Calculated properties

Co<sub>4</sub>ZrTaSi<sub>4</sub> (Cmmm) | r2SCAN meta-GGA | mean separation ⟨d⟩ between tantalum and its 16 closest neighbors: 2.924 Å
HfTaNi<sub>4</sub>Si<sub>4</sub> (Cmmm) | r2SCAN meta-GGA | mean separation ⟨d⟩ between tantalum and its 16 closest neighbors: 2.932 Å